DFT results

r2SCAN+rVV10 predicts that a surface O atom (bonded to 2 H and Hf; donating an H bond to O; 0.1 Å above the adsorbate-free surface's top heavy atom) beside reacted SF4 (split into F3S (on O) and F (on Hf)) on hydroxylated monoclinic HfO₂(1̄11) surface (2.3 terminal OH/nm², 2.3 bridging OH/nm²) (adsorbate coverage of 0.76 per nm²) (remark: other products may be lower) has a min. O-H bond distance of 0.97 Å, a longest O–H bond of 0.99 Å, a d(O–Hf) of 2.25 Å and a hydrogen-bond distance from the donated H to the O acceptor of 1.80 Å.